Calculated properties

- Ba1 Cu1 F4 (space group P4/mbm): HSE06 (remark: without LO-TO splitting) highest Γ-point phonon frequency 487 cm^-1
- La2NiZnC (space group P4/mmm): PBEsol+DMFT calculated electronic band gap 0.00 eV
- Pb2 S3 Se1 (space group Pm): GLLB-SC CBM effective mass 0.68 m0
- In4 Li1 Pd2 Sr1 (space group Immm): r2SCAN softest optical mode frequency at q = 0 (negative if unstable) 73.75 cm^-1
- Ag1 Mo6 Pt1 (space group Pm-3): PBEsol a 4.970 Å, density 11.88 g/cm^3, mean nearest-neighbour (NN) spacing 2.549 Å
- Mo2 S8 Ta1 W1 (space group P3m1): r2SCAN+D3(BJ) (remark: without LO-TO splitting) highest Γ-point phonon frequency 465 cm^-1
- La2 S1 Sb1 (space group C2/m): r2SCAN DOS near E_F (about ±0.4 eV) 0.449 states/eV per atom, highest Γ-point phonon frequency of the simulation cell 188.9 cm^-1
- SrMgPdSi2 (space group I-4m2): PBEsol mean atomic volume 19.3 Å^3/atom
- Mo4 Nb1 Si1 (space group Amm2), +2% uniaxial strain along [001]: r2SCAN (remark: without LO-TO splitting) highest Γ-point phonon frequency 317 cm^-1
- NiCu3 (space group Pmmm): LDA mean atomic volume 10.8 Å^3/atom
- orthorhombic zinc silicon nitride (space group Pna2_1): HSE06 calculated smallest direct gap 5.203 eV
- K1 Li1 Te1 (space group P4/nmm): PBEsol+D3(BJ) E_form -1.16 eV/atom